DFT results

## NiRuY₂ [Fm3̄m]
r²SCAN results
bare Drude plasma energy: 4.12 eV
energy of the lowest plasmon mode: 10.93 eV
localized surface plasmon resonance quality factor −ε1/ε2 at 633 nm: 0.21
solar absorptance of an opaque sample: 42 %
VLT (10 nm film): 36 %
absorptive part ε2 of the interband dielectric function averaged from 800 to 2500 nm: 43

## Ga₂RuSc₈ [C2/m], 99Ru Mössbauer spectrum
r²SCAN results
Ru isomer shift δ (vs. Ru metal): 0.21 mm/s
signed quadrupole coupling constant (QCC) of Ru: -0.93 mm/s
principal EFG component Vzz at the Ru site: -12.0 ×10²¹ V/m²
asymmetry parameter η of the Ru EFG tensor: 0.55

## BiIn₁₅Sn₄ [P4/mmm]
r²SCAN results
DOS(EF) (with SOC): 0.48 per eV per atom

## GeSb4Se7 [P-3m1]
r2SCAN+rVV10 results
shear elastic modulus: 24.2 GPa
elastic modulus (E): 59.8 GPa
Poisson's ratio ν: 0.24
density ρ: 5.85 g cm⁻³
modulus of hydrostatic compression: 34.6 GPa
universal anisotropy: 1.4

## O₈P₂SrTe [P2₁/c]
r²SCAN results
Pugh's ductility index (B/G): 1.52
longitudinal wave speed cL: 5.42 km/s
transverse acoustic velocity: 3.21 km/s
Debye velocity: 3.56 km/s
Debye temperature θD: 447 K
theoretical minimum κL: 1.2 W/(m·K)

## C6H18F4GeP2 [P21/c]
HSE06 results
calculated energy gap: 6.85 eV

## AcHIBr [R3m]
r2SCAN+rVV10 results
shortest Ac–H distance: 2.50 Å
shortest Ac–Br distance: 3.17 Å
shortest H–I distance: 3.36 Å

## CaPdPt₈Sr₂ [R3̄m]
r²SCAN results
volume-specific absorption cross-section σ_abs/V of a small sphere in H₂O (400–700 nm): 18 μm²/μm³
volume-specific absorption cross-section σ_abs/V of a small sphere in H₂O (700–1350 nm): 4.0 μm²/μm³